Simulation summary

Task: estimate the DFT (PBEsol) result for Ga3AlSeTe2S3 in Cm, #8.
Answer: formation energy from the elements -0.55 eV per atom

Task: estimate the r2SCAN meta-GGA result for Ga5B2As4Sb3 in R3m, #160.
Answer: near-Fermi-level density of states (DOS, window half-width ≈ 0.4 eV) 0.047 states/eV per atom

Q: What does HSE06 hybrid DFT give for Ru5Si in Cmmm, #65?
A: The near-Fermi-level density of states (DOS, window half-width ≈ 0.2 eV) is 0.704 states/eV per atom.

Task: estimate the r2SCAN meta-GGA result for AgAl3 in Cmcm, #63.
Answer: near-Fermi-level density of states (DOS, window half-width ≈ 0.2 eV) 0.345 states/eV per atom, Voigt–Reuss–Hill shear modulus 27.33 GPa, aggregate Young's modulus Y (VRH) 74.83 GPa, VRH Poisson's ratio 0.369, longitudinal sound velocity v_l (polycrystalline) 5.240 km s⁻¹ and aggregate shear-wave velocity V_S 2.386 km s⁻¹

Q: What does SOGGA give for KLiO in F-43m, #216 (on the lattice of LiAgO)?
A: The computed E_g is 3.34 eV.

Task: estimate the DFT-LDA result for 1T-molybdenum(IV) telluride in P-3m1, #164.
Answer: near-Fermi-level density of states (DOS, window half-width ≈ 0.2 eV) 0.374 states/eV per atom and mean Fermi speed 3.388 10⁵ m/s

Q: What does BLYP give for BaAgGa3 in I4mm, #107 (+2.4% biaxial strain in the (001) plane) (remark: doubtful)?
A: The near-Fermi-level density of states (DOS, window half-width ≈ 0.2 eV) is 0.530 states/eV per atom and the strain energy is 4.027 meV atom⁻¹.

Task: estimate the PET-OMat-S+D3(BJ) (machine-learned potential) result for Sc3BrCl2I6 in Cm, #8.
Answer: mean atomic volume 40.4 Å³/atom